First-principles data

At the derived from AMSET without the carriers' screening of phonons (r2SCAN's bands fitted to HSE06's, with spin-orbit coupling), and from the phonons' Boltzmann equation (r2SCAN+rVV10) level, monoclinic HgCd$_2$Te$_3$ (Cc) shows a peak figure of merit with holes at 300 K for the calculated lattice of 0.202.
At the derived from AMSET without the carriers' screening of phonons (r2SCAN's bands fitted to HSE06's, with spin-orbit coupling), and from the phonons' Boltzmann equation (r2SCAN+rVV10) level, rhombohedral HgCd$_4$Te$_5$ (R3m) shows a peak figure of merit with holes at 300 K for the calculated lattice of 0.0887.